At the DFT (PBE) level, a sheet of BiSbSe3 (+1.2% biaxial strain in its plane) shows an average nearest-neighbor distance ⟨d$_{NN}$⟩ of 2.892 Å, a thickness between the outermost atoms of 6.890 Å, a minimum first-shell coordination distance d$_{min}$ of Se of 2.834 Å and a first-shell Se bond distance (max.) of 3.104 Å.
According to GFN1-xTB (tight binding), gamma-silicon nitride [Fd$\bar{3}$m, cubic] (shear strain of +1.8% between the [001] and [110] directions) has a strain energy per atom of 1.875 meV/atom and a shear stress σ$_s$ of 3.703 GPa.
According to TASK, ZrCoAs [F-43m] has a harmonic mean of the directional hole effective masses of 0.998 m0.
At the DFT (PBE) level, Ga$_7$P$_4$Sb$_3$ [Cm, monoclinic] (biaxially strained by +1.5% in the (001) plane, cell otherwise fixed) shows an average nearest-neighbor distance ⟨d$_{NN}$⟩ of 2.465 Å, a minimum first-shell coordination distance d$_{min}$ of Sb of 2.634 Å and a first-shell Sb bond distance (max.) of 2.720 Å.
At the GFN1-xTB (tight binding) level, NbW2MoSe8 [Pmm2] (+1% uniaxial strain along [001]) (remark: doubtful: the average over energy may be far from the value at the Fermi level itself, and can even change the other way) shows a D(E) averaged from about 0.4 eV below to about 0.4 eV above E$_F$ of 0.299 states/eV per atom.
According to Stillinger-Weber (force field), ordered Cd$_{0.5}$Zn$_{0.5}$S [Cm, monoclinic] (uniaxially strained by -0.5% along [001]) has a strain energy per atom of 0.167 meV/atom and a uniaxial stress (+ tensile, − compressive) of -0.489 GPa.
At the DFT (PBE) level, niobium oxide arsenate (NbAsO$_5$) [P4/nmm, tetragonal] (uniaxially strained by -1% along [110]) shows an a-axis length of 6.746 Å, a c of 4.168 Å, a ρ$_{calc}$ of 4.340 g/cm^3, an average nearest-neighbor distance ⟨d$_{NN}$⟩ of 1.722 Å, a minimum first-shell coordination distance d$_{min}$ of O of 1.702 Å and a first-shell O bond distance (max.) of 1.774 Å.
According to PET-OMat-S (machine-learned potential), Pd3Ag3Sn2 [R-3m] has a heat of formation of -0.26 eV/atom.
According to PBE0@PBE, ordered Ge$_{0.25}$Si$_{0.75}$O$_2$ [Immm, orthorhombic] has a calculated smallest valence-to-conduction band gap at the same k-point of 6.279 eV.
According to SevenNet-0 (machine-learned potential), AlVLi$_2$O$_4$ [P2/m, monoclinic] has a bulk elastic modulus of 99 GPa.
At the DFT (r2SCAN) level, AlGa$_2$As$_3$ [P3m1, trigonal] ((0001) plane strained biaxially by +1.6%) shows a strain energy per atom of 6.169 meV/atom and a mean in-plane normal stress in the tension-positive convention of 2.574 GPa.
At the DFT (PBE) level, magnesium titanate (MgTiO$_3$) [I4/mcm, tetragonal] (remark: doubtful) shows a harmonic mean of the directional hole effective masses of 0.660 m0.